Calculated properties

[RPBE//rev-vdW-DF2] the reaction SiI2OH* → SiI2* + OH* on Mo/Si-terminated tetragonal MoSi2(110): reaction barrier measured from the adsorbed reactant = 1.01 eV
[DFT (r2SCAN)] amorphous In-Ga-Zn oxide (In:Ga:Zn = 4:1:1), O atom (bonded to 4 In at 2.13 to 2.32 Å), defect-free, quenched sample 7 (remark: such values missed their lab check; a learned potential made the glass): C_Q (e²qQ/h) of ¹⁷O = 2.28 MHz, quadrupolar asymmetry = 0.70
[PBE0-D3(BJ)/SMD//B3LYP-D4] aqueous cleavage of the Ti-N bond of Ti(OOH)(OH)2-NHTi(OH)3 (a cluster model of titanium nitride in peroxide) by HO2⁻ (keeping its O-O bond), plus 3 explicit H2O, etchant conc. 1 M, route beginning with attachment of the incoming group to the metal (remark: this method missed its lab check; includes the metal's uptake of water; the metal may hold too few waters; forms with a further bridge, which can be much lower, were left out): free energy of the pre-reaction complex with respect to the isolated reactants at 25 °C = -51.8 kJ/mol, Gibbs free energy of the first intermediate (bond intact, new non-water ligand on the metal) relative to the separated reactants at 25 °C = -22.6 kJ/mol, relative Gibbs energy of TS2 (hydrogen transfer, 25 °C, separated reactants as zero) = -23.9 kJ/mol, ΔG(separated reactants → Int2) at 25 °C, with the bond still intact and a new ligand other than water on the metal = -66.4 kJ/mol, ΔG(separated reactants → Int3, 25 °C) with the bond unbroken and a new metal-bound group other than H₂O = -49.2 kJ/mol, ΔG(TS3, H transfer) vs. separated reactants at 25 °C = -53.5 kJ/mol
[DFT (r2SCAN)] one additional Br atom incorporated in an amorphous Ta2N matrix, in one cell, at the most stable site, with nearby atoms Ta 2.61, Ta 2.63, Ta 2.71, Ta 2.75, Ta 2.76, N 2.89 Å away, without zero-point energy (remark: not checked against measurements; a cell of the glass isn't fully settled; a most stable site has a host atom moved to another place, and a lower one may have been missed; a learned potential made the glass): solution energy E_sol at the lowest-energy site (per atom, referenced to Br2 gas) = 0.16 eV
[DFT (r2SCAN)] In-Ga-Zn oxide (amorphous, 1:1:2 metal atomic ratio), O atom (neighbours Ga at 1.86 Å (which has 4 O), Ga at 1.89 Å (3 O), Zn at 1.91 Å (4 O); 3.02 Å from the defect) at an O vacancy holding one H (charge 0; as H on metal; the missing O was bonded to 1 In, 1 Ga and 1 Zn; nearest metals In at 2.0 Å, Zn at 2.2 Å, Ga at 2.4 Å, Zn at 3.1 Å and Zn at 3.2 Å) (remark: a learned potential made the glass; it may ionize in a larger cell; this form is never the stable one in HSE06): s-orbital spin population in the atom's PAW sphere = 0.006 electrons, on-site p spin magnetisation within the PAW radius = 0.031 electrons
[DFT (r2SCAN)] amorphous gallium zinc oxide with an atomic Ga:Zn ratio of 2:1, Zn atom (bonded to 4 O at 1.90 to 2.09 Å), melt-quench model no. 8, without defects (remark: such values missed their lab check; a learned potential made the glass): ⁶⁷Zn quadrupolar coupling constant C_Q = 25.3 MHz, quadrupolar asymmetry = 0.83
[harmonic transition-state theory on r2SCAN+rVV10//rev-vdW-DF2] the reaction Al(C2H5)3* → Al(C2H5)2* + C2H5* on Al/Ir-terminated IrAl(110) precovered with 3.9 C2H5 per nm², 1.02 nm² cell (remark: the same calculation in rev-vdW-DF2 missed its lab check on clean surfaces' barriers; may be too fast, as any rise to the separated fragments isn't counted): log₁₀ of the reaction probability per gas-surface collision at 300 °C, without blocking by the layer = 0.0
[PBE0-D3(BJ)/SMD//B3LYP-D4] F⁻-induced scission of the Zr–O bond of Zr(OSiH3)2(OH)-OSiH3 (a model cluster for Zr silicate) in water, plus 3 explicit H2O, etchant conc. 1 M, route beginning with attachment of the incoming group to the metal (remark: this method missed its lab check; includes the metal's uptake of water; the metal may hold too few waters; forms with a further bridge, which can be much lower, were left out): free energy of the pre-reaction complex with respect to the isolated reactants at 25 °C = -10.3 kJ/mol, activation free energy from the separated reactants to the first transition state (Zr–F bond formation) at 25 °C = 28.0 kJ/mol, Gibbs free energy of the first intermediate (bond intact, new non-water ligand on the metal) relative to the separated reactants at 25 °C = -42.0 kJ/mol, ΔG‡ of TS2 (2 H transfers) measured from the separated reactants at 25 °C = -5.0 kJ/mol, ΔG(separated reactants → Int2) at 25 °C, with the bond still intact and a new ligand other than water on the metal = -11.7 kJ/mol, Gibbs energy ΔG of the Zr–O bond-breaking transition state TS3 at 25 °C referenced to infinitely separated reactants = 5.8 kJ/mol
[optB88-vdW//rev-vdW-DF2] CpH adsorbed on Al-terminated Ni2Al3(10-11) (remark: the same calculation in rev-vdW-DF2 missed its lab check): E_ads (negative if bound) = -2.02 eV, formation energy w.r.t. CH4(g) + H2(g) = 3.95 eV
[harmonic transition-state theory on rev-vdW-DF2] the reaction CoCp(CO)2* → CoCp(CO)* + CO* on Si-terminated CoSi2(111) precovered with 6.1 Co per nm², 1.49 nm² cell (remark: this method missed its lab check on clean surfaces' barriers; an adsorbed state may be short-lived; it may split as it lands; may be too fast, as any rise to the separated fragments isn't counted): lg(k_fwd/s⁻¹) at 200 °C = 10.9, lg(k_fwd/s⁻¹) at 300 °C = 11.3, lg(k_fwd/s⁻¹) at 400 °C = 11.6
[rev-vdW-DF2] atomic O on the Si/Ti-terminated C54-TiSi2(131) surface, axes a < b < c, the most weakly bound atom of an adsorbed layer of 9.5 O atoms/nm² (7 per cell), with the others left on the surface, most stable site: largest O-induced displacement of a host atom (all O atoms in the cell combined) = 0.91 Å, total host strain energy E_strain from all O atoms in the cell = 1.84 eV
[HISS] O vacancy near the a-SiO2/monolayer-MoS2 interface, 4.5 Å into the amorphous SiO2 from interface 1, total charge +1, reaction: Si-H-Si → Si-Si + H on a nearby anion (remark: one path at one site in one model; the products have a lower arrangement; not checked against measurements): reverse energy barrier = 1.74 eV, reaction energy, ΔE = 0.52 eV